DFT results

compound & space group & case & method & remark & energy relative to the P2/m order [meV/atom] \\
\hline
MgPbSn2Te4 & Imma & Imma configuration, 62% heteroatomic pairs & GAM & - & 1.003 \\
Ca2AgSbS4 & Cmmm & - & MACE-MPA-0 (machine-learned potential) & - & -82.05 \\
Nb2V2Pt & Pm & Pm configuration, 52% heteroatomic pairs & AM05 & doubtful: it includes the strain energy of another functional's geometry & -16.37 \\
HfZrTiN3 & Cm & - & PET-MAD-S 1.6 (machine-learned potential) & - & -3.297 \\
SrCd2YTe4 & Imma & Imma order with 62% unlike pairs & DFT-HSE06 & doubtful: it includes the strain energy of another functional's geometry & -1.360 \\
LaY2ScP4 & Cmmm & - & SG4 & doubtful: it includes the strain energy of another functional's geometry & -33.57 \\
PbCdSn2Se4 & Imma & - & DFT-r2SCAN & - & 0.041 \\
La4GeAsSe2 & Imma & Imma configuration, 62% heteroatomic pairs & MS-PBEl & doubtful: it includes the strain energy of another functional's geometry & 4.770 \\
HfZrB & C2/m & - & optB88-vdW & doubtful: it includes the strain energy of another functional's geometry & -6.146 \\
ScZr2NbC4 & Cmmm & - & PET-OMAD-S (machine-learned potential) & - & -7.095 \\
Ag2SnBiTe4 & Imma & Imma configuration, 46% heteroatomic pairs & WC & doubtful: it includes the strain energy of another functional's geometry & 2.652 \\
Au4SnGeSb2 & Cmmm & - & DFT-HSE06 & doubtful: it includes the strain energy of another functional's geometry & -3.491 \\
Li2YScTe4 & Cmmm & - & BLYP & doubtful: it includes the strain energy of another functional's geometry & 103.6 \\
Ga2SeS & P2_1/m & - & MS-B86bl & doubtful: it includes the strain energy of another functional's geometry & -3.735 \\
La4Ge2SSe & Cmmm & - & DFT-HSE06 & doubtful: it includes the strain energy of another functional's geometry & -28.20 \\
MgCdScN & R3m & - & AM05 & doubtful: it includes the strain energy of another functional's geometry & -176.8 \\